First-principles data

Within DFT (r2SCAN), Pd2Au7 (space group P-31m) is found to have a states at Fermi level with spin-orbit coupling of 0.32 per eV per atom.
Within r²SCAN+rVV10 shifted to the HSE06 gap, CdCl2IIn (space group P21/m) is found to have an onset of direct absorption at 1 per μm of 3.09 eV, a calculated onset above band gap of 0.27 eV, an onset of direct absorption at 10 per μm of 3.49 eV, a direct absorption at 589 nm of 0.00 per μm and an efficiency of an ideal solar cell 0.5 μm thick by direct absorption of 3.1 %.
Within DFT (r2SCAN), Hg2ZnS3 (space group Cmc21) is found to have a distance to the next valence band of 0.00 eV.
Within DFT (r2SCAN), AuBa6Pt2Rh (space group R3) is found to have a magnetic moment of 0.0 μB/atom.